Simulation summary

m-zirconium oxide, pair made of N substituting for O and Cl substituting for O (N_O–Cl_O), charge -1, spin 1/2, on the O site with 4 Zr at a mean 2.21 Å and the O site with 3 Zr at a mean 2.09 Å, about C1 symmetry, nucleus: Zr with 7 O at 2.06 to 2.28 Å, 3.11 Å from the atom with the most spin | HSE06 hybrid DFT (remark: hardly checked against measurements for such a metal; much of the isotropic part may be the PAW potential's error; the isotropic part is numerically unsure by about 3 MHz; the orbital term is left out, and may be large; the isotropic part lacks core polarization) | isotropic hyperfine parameter a for zirconium-91 32.1 MHz